Simulation summary

compound  case  method  remark  result
methylated amorphous SiO2 (a model of SiOCH), with 2.8 Si-CH3 and 1.4 OH per nm²  reaction O-H* + SiH3Cl → O-SiH3* + HCl, 1.45 nm² cell  rev-vdW-DF2//r2SCAN+rVV10  r2SCAN+rVV10 missed its lab check on barriers; one patch of a glass that a learned potential made; the slab may have a lower form  E_a from the adsorbed state 1.06 eV; saddle-point energy relative to the isolated reactants 0.64 eV
hydrogen-passivated silicon (110) surface outside the reaction site  reaction NH3(g) → NH2* + H* (dissociative adsorption) at two top atoms that surface each other across a trough (bare Si and bare Si), 1.25 nm² cell  RPBE//r2SCAN+rVV10  r2SCAN+rVV10 missed its lab check on barriers  activation barrier from the adsorbed state 0.17 eV; energy of the transition state above the separated reactants -1.00 eV; activation energy for the back reaction 0.96 eV